* ScNbP2 [P4/mmm]: PET-OMAD-S (machine-learned potential) bulk modulus 129 GPa
* TaRuCu2 [Pmmn, no. 59]: SevenNet-l3i5 (machine-learned potential) bulk modulus 194 GPa